At the RPBE//r2SCAN+rVV10 level, the etch step *RhF3 + *F → RhF4(g) (the Rh is an adatom, and takes F from the terrace) on Rh(111) with its terrace covered by 1.0 F per nm² (0.99 nm² supercell) (remark: not checked against measurements; a higher saddle may lie on the way; its electronic state is in doubt; r2SCAN+rVV10's magnetism here may be an artefact; the open-shell product is less sure) shows an overall activation energy with desorption included, taken as the largest climb from any state to a later one of 2.25 eV.

According to DD-PBE0 on HSE06 geometries, rhodium at the gallium position (Rh_Ga) in GaN (charge 0, spin 1, about C3v symmetry, nucleus: Ga with 4 N at 1.94 to 1.95 Å, 6.39 Å from the atom with the most spin, mean of 6 alike) has a ⁶⁹Ga quadrupole coupling constant of 3.06 MHz and a ∫(ρ↑ − ρ↓) dV over the atom's Voronoi cell of 0.001 electrons.